Calculated properties

We ran r2SCAN meta-GGA on Na5Mg2Tl4 [P2/m, No. 10] and found that its Tl 6s PDOS per atom integrated over occupied states is 1.7, its mean energy of the filled thallium 6s states measured from the Fermi level is -6.43 eV, its Tl 6p PDOS per atom integrated over occupied states is 2.6 and its mean energy of the filled thallium 6p states measured from the Fermi level is -1.60 eV.